DFT results

r2SCAN gives the (11-23) facet of PbMgO3 (space group R3c) (remark: may be polar) a surface energy per unit area of 1.54 J/m². r2SCAN gives the (001) facet of Pr4CuS3 (space group I4/mmm) a surface energy per unit area of 0.71 J/m². r2SCAN gives the (101) facet of KNi2S2 (space group I4/mmm) a surface energy per unit area of 0.45 J/m². r2SCAN gives the (001) facet of BeGeP2 (space group I-42d) a surface energy per unit area of 1.25 J/m². r²SCAN+rVV10 predicts that the (20-1) facet of AcBi3S6 (space group P21/m) (remark: perhaps lowered by a distortion) has a surface energy per unit area of 0.49 J/m². r2SCAN gives the (111) facet of Hf2Zn3 (space group Cmcm) a surface energy per unit area of 1.75 J/m². r2SCAN predicts that the (210) facet of CuSc5S8 (space group F-43m) has a surface energy per unit area of 0.67 J/m². r2SCAN predicts that the (103) facet of chalcopyrite zinc tin arsenide has a surface energy per unit area of 0.76 J/m². r²SCAN+rVV10 predicts that the (211) surface of Ca3LaSb3 (space group P213) (remark: may be polar) has a surface energy per unit area of 0.91 J/m². r²SCAN+rVV10 predicts that the (101) facet of silver(II) hexafluoroantimonate (AgSb2F12) (space group P-1) has a surface energy per unit area of 0.20 J/m². r2SCAN predicts that the (10-11) facet of V2PdN (space group P63/mmc) has a surface energy per unit area of 2.18 J/m². r2SCAN gives the (001) facet of calcium ferrate(IV) (CaFeO3) (space group Pnma) a surface energy per unit area of 1.05 J/m². r²SCAN+D4 predicts that the (10-2) surface of C12TeF10 (space group P21) has a surface energy per unit area of 0.10 J/m². r2SCAN gives the (20-1) surface of KY5S8 (space group C2/m) (remark: may be polar) a surface energy per unit area of 0.53 J/m². r2SCAN predicts that the (013) facet of Ti5Sn (space group P21/m) has a surface energy per unit area of 1.71 J/m². r²SCAN+rVV10 gives the (010) surface of As4S3 (space group Pnma) a surface energy per unit area of 0.16 J/m².